First-principles data

Compound	Space group	Case	Functional	Result	expt.
YNbO4	P-4m2	-	r2SCAN meta-GGA	lattice parameter a 3.571 Å; c 5.395 Å; ρ_calc 5.935 g/cm³; average distance from each atom to its closest neighbor 2.093 Å	YNbO4 (C2/c): density = 5.52 g/cm³
NbMo8	I4/mmm, No. 139	-	r2SCAN meta-GGA	lattice parameter a 9.498 Å; c 3.166 Å; ρ_calc 10.01 g/cm³; average distance from each atom to its closest neighbor 2.716 Å; shortest Mo–neighbor distance in the first coordination shell 2.692 Å; maximum distance from Mo to its first-shell neighbors 2.767 Å	-
SrB2MnO6	R-3, No. 148	spin-parallel state	DFT (PBEsol)	lattice parameter a 4.791 Å; c 16.25 Å; ρ_calc 4.011 g/cm³; average distance from each atom to its closest neighbor 1.546 Å	-
PF3	Ama2	-0.75% biaxial strain in the (100) plane	HSE06+D3	lattice parameter a 8.042 Å; lattice parameter b 8.074 Å; c 4.439 Å; ρ_calc 2.027 g/cm³; average distance from each atom to its closest neighbor 1.576 Å; shortest P–neighbor distance in the first coordination shell 1.575 Å	-
HfZrSnSe6	R3, No. 146	-	HSE06+D3	lattice parameter a 6.552 Å; c 19.20 Å; ρ_calc 6.016 g/cm³; average distance from each atom to its closest neighbor 2.675 Å	-
PuGa	I4/mmm, No. 139	-	DFT (PBEsol)	lattice parameter a 6.185 Å; c 8.465 Å; ρ_calc 12.87 g/cm³; average distance from each atom to its closest neighbor 2.844 Å; minimum nearest-neighbour distance for Ga 2.636 Å	-
MoSiC2	P-4m2	at 2.5 GPa	r2SCAN meta-GGA	lattice parameter a 3.117 Å; c 4.783 Å; ρ_calc 5.290 g/cm³; average distance from each atom to its closest neighbor 1.932 Å; shortest C–neighbor distance in the first coordination shell 1.897 Å; maximum distance from C to its first-shell neighbors 2.036 Å	-
SrTl2Se2O8	R-3m, No. 166	-	HSE06 hybrid DFT	lattice parameter a 5.830 Å; c 22.70 Å; ρ_calc 5.832 g/cm³; average distance from each atom to its closest neighbor 1.865 Å	-
ScIn3S6	R3, No. 146	-	HSE06 hybrid DFT	lattice parameter a 6.559 Å; c 17.63 Å; ρ_calc 4.412 g/cm³; average distance from each atom to its closest neighbor 2.553 Å	-
VTiNbS6	Cm	-1.5% uniaxial strain along [010]	rev-vdW-DF2	lattice parameter a 17.09 Å; lattice parameter b 3.228 Å; c 6.235 Å; ρ_calc 3.890 g/cm³; average distance from each atom to its closest neighbor 2.407 Å; shortest Ti–neighbor distance in the first coordination shell 2.402 Å	-
Nb2MnIn	P4/mmm, No. 123	-	r2SCAN meta-GGA	lattice parameter a 2.955 Å; c 7.784 Å; ρ_calc 8.687 g/cm³; average distance from each atom to its closest neighbor 2.696 Å; shortest In–neighbor distance in the first coordination shell 2.955 Å; maximum distance from In to its first-shell neighbors 3.128 Å	-
KCdCrBr6	P312, No. 149	-	HSE06 hybrid DFT	lattice parameter a 6.920 Å; c 7.294 Å; ρ_calc 3.748 g/cm³; average distance from each atom to its closest neighbor 2.643 Å; shortest Br–neighbor distance in the first coordination shell 2.523 Å; maximum distance from Br to its first-shell neighbors 2.783 Å	-